DFT results

[r2SCAN meta-GGA] V2ReSi (Ama2): plasma energy = 4.18 eV, vF,rms = 4.15 ×10⁵ m/s, figure of merit ρ0λ = 11.9 ×10⁻¹⁶ Ω m², smallest principal plasma frequency = 4.09 eV, highest plasma frequency ωp in any direction = 4.23 eV, resistivity–mean free path product along the best axis = 11.5 ×10⁻¹⁶ Ω m²